- P$_{4}$W (C2/c): DFT-HSE06 theoretical VBM–CBM gap 0.0 eV